First-principles data

| Formula | Space group | Functional | Remark | Result |
|---|---|---|---|---|
| C₂As₂F₁₂N₂Te₄ | P2₁/c, No. 14 | DFT (LDA) | - | theoretical minimum vertical band gap 1.542 eV |
| ordered Hf₀.₅Zr₀.₅IrCoTl | P4̄m2, No. 115 | DFT-r2SCAN | without LO-TO splitting | highest Γ-point phonon frequency 198 cm^-1 |